DFT results

Formula & Symmetry & System & Method & Remark & Result \\
\hline
hexagonal Ta$_5$N$_6$ & P6$_3$/mcm & point defect Si$_\text{Ta}$, most favorable crystallographically distinct site & optB86b-vdW on r2SCAN geometries & not checked against measurements & solution energy of Si relative to bulk Si and bulk Ta 1.93 eV \\
cubic RhAl & Pm$\bar{3}$m & point defect Nb$_\text{Rh}$ & PBEsol on r2SCAN geometries & not checked against measurements & solution energy of Nb relative to bulk Nb and bulk Rh 2.92 eV \\